AsGaO2S [P4mm] / rVV10 / ΔHf: -1.08 eV per atom
V2NbSi [Ama2] / AM05 (remark: doubtful: it includes the strain energy of another functional's geometry) / ΔHf: -0.46 eV per atom